formula	system	theory	remark	mean bond distance of the stretching bonds [Å]
amorphous SiO2 with 4.1 OH per nm²	band of the antisymmetric Si-Cl stretch of Cl bonded to Si (one mode per cell) at the reacting site before the step O-H* + O-Si(nPr)Cl2* → (O)2Si(nPr)Cl* + HCl (earlier: Si(nPr)Cl3 binds at O-H and loses Cl as HCl), 1.5 nm² cell	rev-vdW-DF2	one small patch, and a learned potential made the glass	2.065